DFT results

| crystal | space group | case | method | remark | electron effective mass [electron masses] |
|---|---|---|---|---|---|
| ceria (CeO<sub>2</sub>) | - | -2% [111] uniaxial strain | LAK | doubtful | 3.57 |
| hexagonal La<sub>2</sub>O<sub>3</sub> | P-3m1, No. 164 | -2.4% [0001] uniaxial strain | DFT-PBEsol | - | 1.19 |
| CdMgSSe | P3m1, No. 156 | - | DFT-PBEsol | - | 0.16 |
| half-Heusler PdSnZr | - | - | DFT-PBEsol | - | 0.52 |
| Cd2HgS2Se | I-4m2 | - | DFT-PBEsol | doubtful: the gap is so narrow that the bands may be inverted | 0.03 |
| GeSi3 | P3m1 | -1.5% uniaxial strain along [0001], other dimensions held | SCAN | - | 0.28 |
| MgSe<sub>2</sub>Zn | P3m1, No. 156 | - | DFT-PBE | - | 0.13 |
| Na<sub>2</sub>O | Fm-3m, No. 225 | - | mBJ | - | 0.55 |
| AlN<sub>2</sub>Sc | P3m1, No. 156 | - | DFT-PBEsol | - | 1.07 |
| AlB2N2P | I-4m2 | - | DFT (LDA) | - | 0.33 |
| layered CoLiO2 | R-3m | 5 GPa | DFT (LDA) | - | 1.58 |
| hexagonal K<sub>3</sub>Sb | - | - | DFT-PBE | - | 0.11 |
| NaCl-type BaTe | - | -2% (001) biaxial strain | DFT-PBEsol | doubtful | 0.32 |
| antifluorite Rb<sub>2</sub>Se | Fm-3m, No. 225 | +1.2% (001) biaxial strain | DFT-PBE | - | 0.32 |
| AlN<sub>4</sub>Sc<sub>3</sub> | I4/mmm, No. 139 | -0.5% (001) biaxial strain | DFT-PBEsol | doubtful: the gap is so narrow that the bands may be inverted | 0.20 |
| TlBiS2 | R-3m | - | DFT-PBE | - | 0.16 |